With HSE06, we obtain for LaCo2AlO5 [P21] a total magnetic moment per atom of 0.0 μB per atom. Calculations on Ba2Ag2PbBi2Te4 [P-3m1] with r2SCANh yield a total magnetic moment per atom of 0.0 μB per atom. Calculations on Fe2PdAg [P4/mmm] with r2SCAN (remark: the magnetic order is undecided) yield a total magnetic moment per atom of 0.3 μB per atom. Calculations on HgWI6 [P-1] with HSE06+D3 (remark: the magnetic order is undecided) yield a total magnetic moment per atom of 0.0 μB per atom. With r2SCAN, we obtain for BaAuInO4 [P-4] a total magnetic moment per atom of 0.0 μB per atom. With r2SCAN, we obtain for Ba3SrO3 [R3m] a total magnetic moment per atom of 0.0 μB per atom. With r2SCAN+rVV10, we obtain for YHfSnN3 [C2/m] a total magnetic moment per atom of 0.0 μB per atom. With r2SCAN, we obtain for CoNi3 [Pmma] a total magnetic moment per atom of 1.0 μB per atom. When Co0.25Ni0.75 (alloy, fcc, Fm-3m) is measured, the saturation moment per atom is 0.876 μB (298 K).